Simulation summary

Formula; Symmetry; Functional; Remark; Enthalpy of formation [eV/atom]
Cu3InTiSe4; P-43m; WC; doubtful: it includes the strain energy of another functional's geometry; -0.39